At the r2SCAN+rVV10 level, monoclinic BiMoO$_4$ [No. 14] shows a largest atomic moment of 0.43 μB, a magnetisation of 0.14 T and a lead of parallel spins over the best other order of 3 meV per magnetic atom.
According to r2SCAN meta-GGA, triclinic Bi$_8$CuIn$_3$Nb$_4$O$_{28}$ [No. 1] (remark: the magnetic order is undecided) has a largest atomic moment of 1.05 μB, a magnetisation of 0.04 T and a lead of parallel spins over the best other order of 0.0 meV per magnetic atom.
According to r2SCAN meta-GGA, Ca2MnGaO5 [Ima2] (remark: the magnetic order is undecided) has a largest atomic moment of 3.29 μB, a magnetisation of 0.42 T, a size of the spin polarisation at Fermi level of 100 % and a lead of parallel spins over the best other order of 9 meV per magnetic atom.
At the r2SCAN+U level, cubic Gd$_7$ScV$_8$F$_{48}$ [No. 225] (remark: the magnetic order is undecided) shows a largest atomic moment of 6.85 μB, a magnetisation of 0.34 T and a lead of parallel spins over the best other order of -1 meV per magnetic atom.
According to r2SCAN meta-GGA, cubic Y$_{15}$CrAu$_{16}$ [No. 225] (remark: the magnetic order is undecided) has a largest atomic moment of 4.18 μB, a magnetisation of 0.06 T, a size of the spin polarisation at Fermi level of 11 % and a lead of parallel spins over the best other order of 1 meV per magnetic atom.
According to r2SCAN meta-GGA, tetragonal Pd$_3$Ag [No. 139] (remark: the magnetic order is undecided) has a largest atomic moment of 0.28 μB, a magnetisation of 0.13 T, a size of the spin polarisation at Fermi level of 39 % and a lead of parallel spins over the best other order of 4 meV per magnetic atom.
According to r2SCAN meta-GGA, CeAu5Cd [I-4m2, tetragonal] (remark: the magnetic order is undecided) has a largest atomic moment of 1.04 μB, a magnetisation of 0.09 T and a size of the spin polarisation at Fermi level of 11 %.
As measured, MnF3 (C2/c) has an ordered moment of 4 μB (monoclinic, for Mn, neutron diffraction). According to r2SCAN+U, MnF3 [C2/c] has a largest atomic moment of 3.31 μB, a magnetisation of 0.92 T and a lead of parallel spins over the best other order of 7.9 meV per magnetic atom.
According to r2SCAN meta-GGA, Mn2Ni2GeSi [Pmn21] has a largest atomic moment of 3.36 μB, a magnetisation of 0.98 T, a size of the spin polarisation at Fermi level of 32 % and a lead of parallel spins over the best other order of 40 meV per magnetic atom.
According to r2SCAN meta-GGA, tetragonal Mo$_4$N$_3$ [No. 139] has a largest atomic moment of 0.57 μB, a magnetisation of 0.00 T, a size of the spin polarisation at Fermi level of 0.00 % and a lead of parallel spins over the best other order of -18 meV per magnetic atom.
At the r2SCAN meta-GGA level, Ti3Te2 [I4/mmm] shows a largest atomic moment of 0.97 μB, a magnetisation of 0.00 T, a size of the spin polarisation at Fermi level of 0.00 % and a lead of parallel spins over the best other order of -53 meV per magnetic atom.
According to r2SCAN+U, Gd2MoO6 [I41/acd] has a largest atomic moment of 6.85 μB, a magnetisation of 0.00 T and a lead of parallel spins over the best other order of -4 meV per magnetic atom.